Computed values

Compound, Case, Functional, Remark, Result
"Gd/Ta co-substituted Pca2₁ HfO₂ (Gd on 3.12% of cation sites, Ta on 3.12% of cation sites)", "stress-free, one quasi-random Hf30GdTaO64 cell, uniform polarization reversal through the tetragonal structure", DFT (LDA), not checked against measurements, "barrier height for polarization switching 71.3 meV per formula unit; energy offset of the reversed-polarization state from the starting state, without dopant migration -2.0 meV per formula unit; c-axis spontaneous polarization, half the polarization change on switching 56.5 μC/cm2"
polar orthorhombic (Pca21) HfO2 with Ce on 9.38% of the cation sites, "stress-free, one quasi-random Hf29Ce3O64 cell, uniform polarization reversal with the polar and spacer layers swapping roles", DFT-r2SCAN, not checked against measurements; another path to the same state is lower, barrier height for polarization switching 52.8 meV per formula unit
polar orthorhombic (Pca21) HfO₂ with Sn on 12.5% of the cation sites, "stress-free, one quasi-random Hf28Sn4O64 cell, lowest unconstrained path found for polarization reversal in 32 formula units", DFT (LDA), not checked against measurements; the saddle is unconfirmed, barrier height for polarization switching 86.0 meV per formula unit
Lu-doped wurtzite GaN with Lu on 16.7% of cation sites, "(0001) film at +3% biaxial strain, one quasi-random Ga40Lu8N48 cell, uniform polarization reversal through the layered hexagonal structure", DFT (LDA), not checked against measurements, "barrier height for polarization switching 307.3 meV per formula unit; energy offset of the reversed-polarization state from the starting state, without dopant migration 0.3 meV per formula unit; c-axis spontaneous polarization, half the polarization change on switching 111.8 μC/cm2"
polar orthorhombic (Pca21) HfO₂ with Ce on 12.5% of the cation sites, "stress-free, one quasi-random Hf28Ce4O64 cell, uniform polarization reversal with the polar and spacer layers swapping roles", DFT-r2SCAN, not checked against measurements; another path to the same state is lower, barrier height for polarization switching 55.3 meV per formula unit
wurtzite GaN with Y on 8.33% of the cation sites, "stress-free, one quasi-random Ga44Y4N48 cell, uniform polarization reversal through the layered hexagonal structure", r2SCAN+rVV10, not checked against measurements, "barrier height for polarization switching 415.9 meV per formula unit; energy offset of the reversed-polarization state from the starting state, without dopant migration 0.4 meV per formula unit"
wurtzite AlN with Zn on 12.5% of the cation sites and Hf on 12.5% of the cation sites, "stress-free, one quasi-random Al36Zn6Hf6N48 cell, uniform polarization reversal through the layered hexagonal structure", DFT (LDA), not checked against measurements, "barrier height for polarization switching 134.4 meV per formula unit; energy offset of the reversed-polarization state from the starting state, without dopant migration -8.0 meV per formula unit; c-axis spontaneous polarization, half the polarization change on switching 122.3 μC/cm2"
"polar orthorhombic (Pca21) ZrO2 with Al on 3.12% of the cation sites, Ga on 3.12% of the cation sites and compensating vacancies on 1.56% of the O sites", "stress-free, one quasi-random Zr30AlGaO63 cell, uniform polarization reversal with oxygen crossing the cation planes, through Pbcm", r2SCAN+rVV10, not checked against measurements, "barrier height for polarization switching 122.0 meV per formula unit; energy offset of the reversed-polarization state from the starting state, without dopant migration 10.5 meV per formula unit; c-axis spontaneous polarization, half the polarization change on switching 72.5 μC/cm2"
Yb-doped wurtzite GaN with Yb on 8.33% of cation sites, "stress-free, one quasi-random Ga44Yb4N48 cell, uniform polarization reversal through the layered hexagonal structure", DFT-r2SCAN, not checked against measurements, "barrier height for polarization switching 422.3 meV per formula unit; energy offset of the reversed-polarization state from the starting state, without dopant migration 0.2 meV per formula unit; c-axis spontaneous polarization, half the polarization change on switching 127.7 μC/cm2"
orthorhombic Pca2_1 ZrO₂ with Gd and Ti on 12.5% and 6.25% of the cation sites and compensating V_O on 3.12% of the O sites, "stress-free, one quasi-random Zr26Gd4Ti2O62 cell, lowest unconstrained path found for polarization reversal in 32 formula units", r2SCAN+rVV10, not checked against measurements; the polar phase is strongly distorted, barrier height for polarization switching 74.5 meV per formula unit
polar Pca2₁ ZrO₂ containing Ba on 3.12% of cation sites together with compensating O-site vacancies on 1.56% of O sites, "(001) film at +3% biaxial strain, one quasi-random Zr31BaO63 cell, lowest unconstrained path found for polarization reversal in 32 formula units", HSE06 on r2SCAN+rVV10 geometries, not checked against measurements, barrier height for polarization switching 46.0 meV per formula unit
Mg-V co-doped wurtzite AlN with 16.7% Mg and 8.33% V on the cation sites, "stress-free, one quasi-random Al36Mg8V4N48 cell, lowest unconstrained path found for polarization reversal in 48 formula units", r2SCAN+rVV10, not checked against measurements, barrier height for polarization switching 82.2 meV per formula unit
polar orthorhombic (Pca21) Hf0.5Zr0.5O2 with Y on 6.25% of the cation sites and F on 3.12% of the anion sites, "stress-free, one quasi-random Hf15Zr15Y2O62F2 cell, lowest unconstrained path found for polarization reversal in 32 formula units", DFT (LDA), not checked against measurements, barrier height for polarization switching 47.1 meV per formula unit
polar orthorhombic (Pca21) Hf0.5Zr0.5O2 with Y on 6.25% of the cation sites and compensating vacancies on 1.56% of the O sites, "(001) film at +1% biaxial strain, one quasi-random Hf15Zr15Y2O63 cell, uniform polarization reversal with oxygen crossing the cation planes, through Pbcm", HSE06 on r2SCAN+rVV10 geometries, not checked against measurements, barrier height for polarization switching 183.7 meV per formula unit
Mg-Ti co-doped wurtzite AlN with 25% Mg and 25% Ti on the cation sites, "stress-free, one quasi-random Al24Mg12Ti12N48 cell, lowest unconstrained path found for polarization reversal in 48 formula units", DFT (LDA), not checked against measurements; its saddle is one of uniform reversal, barrier height for polarization switching 16.7 meV per formula unit
polar orthorhombic (Pca21) Hf0.5Zr0.5O2 with Ga on 6.25% of the cation sites and compensating vacancies on 1.56% of the O sites, "(001) film at -2% biaxial strain, one quasi-random Hf15Zr15Ga2O63 cell, uniform polarization reversal with the polar and spacer layers swapping roles", DFT (LDA), not checked against measurements, "barrier height for polarization switching 46.8 meV per formula unit; energy offset of the reversed-polarization state from the starting state, without dopant migration 31.2 meV per formula unit; c-axis spontaneous polarization, half the polarization change on switching 53.0 μC/cm2"